Simulation summary

LiGaSe2 (lithium gallium diselenide) (No. 160)
functional: SevenNet-0 (machine-learned potential)
enthalpy of formation: -0.83 eV per atom

ZrTe2 (zirconium(IV) telluride) (No. 164), +1% equibiaxial strain in (0001)
functional: DFT-LDA
D(E) averaged from about 0.2 eV below to about 0.2 eV above EF: 0.333 states/eV per atom
avg. Fermi velocity vF: 5.199 10⁵ m/s
energy relative to the unstrained structure: 1.596 meV per atom
mean biaxial stress (tension positive): 0.899 GPa

Ba2ZrTiO6 (barium zirconium titanium oxide) (No. 38), -1.5% equibiaxial strain in (001)
functional: rigid-ion Morse (force field)
remark: doubtful
volume per atom: 13.6 Å³ per atom

NiSbTe4 (P2/m), -0.8% biaxial strain in the (010) plane
functional: PBE+D3(BJ)
lattice parameter a: 5.216 Å
lattice parameter b: 4.019 Å
lattice parameter c: 7.347 Å
crystal density: 7.455 g cm⁻³
avg. NN distance rNN: 2.692 Å
shortest Sb–neighbor distance in the first coordination shell: 2.991 Å